r2SCAN gives dissolved Zn in MoC (P-6m2) (rich limits set by the pure elements or spontaneous vacancies, ignoring other compounds) (remark: this method missed its lab check; this route is in doubt) an equilibrium activation energy for diffusion by the Mo vacancy mechanism, relative to its most stable site (Mo-rich limit) of 8.10 eV and an equilibrium activation energy for diffusion by the Mo vacancy mechanism, relative to its most stable site (C-rich limit) of 7.67 eV.

optB86b-vdW on r2SCAN geometries gives dissolved K in Mo3Al (Pm-3n) (rich limits set by the pure elements or spontaneous vacancies, ignoring other compounds) (remark: the same calculation in r2SCAN missed its lab check) an equilibrium activation energy for diffusion by the Mo vacancy mechanism, relative to its most stable site (Mo-rich limit) of 5.26 eV and an equilibrium activation energy for diffusion by the Mo vacancy mechanism, relative to its most stable site (Al-rich limit) of 4.96 eV.